DFT results

| crystal | system | functional | remark | result |
|---|---|---|---|---|
| amorphous HfO2 with 6.7 OH/nm² | reaction C5H9O2* + H2O → tBuCOOH + OH* at a full inhibitor layer of pivalic acid (bound by tBuCOOH + OH* → C5H9O2* + H2O; 3.3 per nm²), supercell area of 1.19 nm² | rev-vdW-DF2//r2SCAN+rVV10 | r2SCAN+rVV10 missed its lab check on layers' densities and losses; a higher saddle may lie on the way; one patch of a glass that a learned potential made | ETS − E(separated reactants) 0.21 eV |
| bare W(110) slab | reaction Ta(NMe2)5 → Ta(NMe2)4* + NMe2* (Ta(NMe2)5 = pentakis(dimethylamido)tantalum) at a full inhibitor layer of butanethiol (bound by BuSH → C4H9S* + ½ H2; 6.1 per nm²), less one molecule per cell,, supercell area of 1.48 nm² | rev-vdW-DF2//r2SCAN+rVV10 | not checked against measurements; from a constrained structure, not a true saddle; the inhibitors move aside, over an unknown barrier; the reference layer relaxed to a lower form | ETS − E(separated reactants) 7.56 eV; barrier height measured from the adsorbed state 8.14 eV; TS energy on the inhibited surface relative to that on the uninhibited surface, each at its best site 9.60 eV |
| clean (100) surface of TiN | reaction [C4H7O]* + Mo(CO)6 → [C4H7O]Mo(CO)5* + CO at a full inhibitor layer of butanal (bound by butanal → C4H7O* + ½ H2; 5.6 per nm²), supercell area of 1.78 nm² | r2SCAN+rVV10 | not checked against measurements; an unconfirmed saddle | ETS − E(separated reactants) 2.04 eV; barrier height measured from the adsorbed state 2.59 eV |